r2SCAN+rVV10 predicts that rhombohedral CoAl2Se4 in R-3m has an electrons per atom (filled shells, Co 3d) of 7.4, a band centre from the valence band top (filled shells, Co 3d) of -2.69 eV, an electrons per atom (filled shells, Al 3p) of 1.6, an electrons per atom (filled shells, Se 4p) of 4.7 and a band centre from the valence band top (filled shells, Se 4p) of -3.77 eV.